First-principles data

DFT (r2SCAN) predicts that an In atom (bonded to 5 O; 2.93 Å from the defect) at an O vacancy (charge 0; the missing O was bonded to 1 In, 1 Ga and 2 Zn; nearest metals Zn at 1.5 Å, Ga at 2.0 Å, Zn at 2.3 Å, In at 2.9 Å and Ga at 3.3 Å) in non-crystalline InGaZnO4 (remark: not checked against measurements; a learned potential made the glass; with the core hole its sign may differ) has an initial-state In 1s binding-energy shift (relative to its element's mean in the defect-free film) of 0.08 eV and an initial-state In 1s binding-energy shift (relative to the same atom without the defect) of 0.42 eV.